r2SCAN gives an O atom (bonded to 2 In and 1 Ga at 1.83 to 2.30 Å) in a-InGaZnO$_4$ obtained at a quenching rate of 270 K ps⁻¹ (non-defective cell, melt-quench realization 3) (remark: such values missed their lab check; a learned potential made the glass) an electric quadrupole coupling constant C_Q of the O-17 nucleus of 5.22 MHz and a quadrupole asymmetry parameter η of 0.51.